{"formula": "La4Pt2AuPb", "sg": "Pmm2", "xc": "PBEsol", "density of states within about 0.4 eV of the Fermi energy [states/eV per atom]": 0.775, "E_mix (ref. La₄Au₃Pb and La₄Pt₃Pb, both Pmm2) [meV atom⁻¹]": 9.661}
{"formula": "TaNbW2C3", "sg": "R3m", "case": "neutral Ta vacancy, 28-atom cell, from the pure elements", "xc": "HSE06", "remark": "doubtful: it includes the strain energy of another functional's geometry", "defect formation energy [eV]": 3.03}
{"formula": "La₄GaSn₃", "sg": "Pmm2", "case": "Pb-for-Sn substitution (site 2 of 3), 1 in 12", "xc": "r²SCAN", "a-axis length [Å]": 4.409, "unit-cell parameter b [Å]": 4.808, "cell length c [Å]": 11.89, "avg. dopant–NN distance (2 neighbors) [Å]": 2.929, "ΔV_atom/V_atom [%]": 0.263}
{"formula": "Ba₂CaAu", "sg": "R3m", "case": "Rb-for-Ba substitution (12-fold site), 12.5% Rb", "xc": "HSE06", "density of states within about 0.4 eV of the Fermi energy [states/eV per atom]": 0.916}